Calculated properties

PBEsol predicts that the (11-20) surface of ScInN2 (R-3m) (6.5 Å film) has an ionization energy of 4.35 eV.
rev-vdW-DF2 predicts that an isolated sheet of Bi1 Ge1 Sb1 Te4 (R3m) (2 layers) (remark: doubtful) has an ionization energy of 4.93 eV.